With PBEsol, we obtain for Hf$_2$AlB$_6$ [P6/mmm, no. 191] a single-crystal elastic constant C33 of 386.6 GPa, a single-crystal elastic constant C44 of 189.6 GPa, a ν (Hill average) of 0.182, a polycrystalline longitudinal elastic wave velocity v$_l$ of 7.493 km s⁻¹, a shear sound speed (polycrystalline) of 4.670 km s⁻¹ and a Debye temperature from elastic constants of 728.1 K. Calculations on TiAgAl [P63/mmc] with PBEsol yield a single-crystal elastic constant C33 of 176.6 GPa, a single-crystal elastic constant C44 of 51.06 GPa, a ν (Hill average) of 0.290, a polycrystalline longitudinal elastic wave velocity v$_l$ of 5.683 km s⁻¹, a shear sound speed (polycrystalline) of 3.089 km s⁻¹ and a Debye temperature from elastic constants of 405.9 K.